compound & system & method & remark & lower bound on the base-10 logarithm of the uptake rate on Ru(0001) relative to SiO2 at 250 °C & lower bound on the base-10 logarithm of the uptake rate on Ru(0001) relative to SiO2 at 350 °C & upper bound for the uptake rate on Ru(0001) relative to that on SiO2, as log10, at 250 °C & upper bound for the uptake rate on Ru(0001) relative to that on SiO2, as log10, at 350 °C \\
\hline
clean Ru(0001) compared with amorphous SiO2 with an OH density of 4.1 nm⁻² & initial uptake of tricarbonyl(trimethylenemethane)ruthenium after the inhibitor 2,2,6,6-tetramethyl-3,5-heptanedione (enol) (100 Pa; a layer with a one-molecule gap in each cell wherever it stays), 10 Pa precursor partial pressure & transition-state theory on r²SCAN+rVV10 (no better than guessing on published processes) & this method missed its lab check on sticking probabilities; first steps on ideal surfaces, not a film's selectivity; one patch of a glass that a learned potential made; the limits are for a further step that takes 1 s or no time; the reference surface relaxed to a lower form; the slab has a lower form; this approach missed its lab check on selectivity; uptake on Ru(0001) is rough; uptake on SiO2 may be too low & 8.4 & 7.9 & 10.4 & 11.7 \\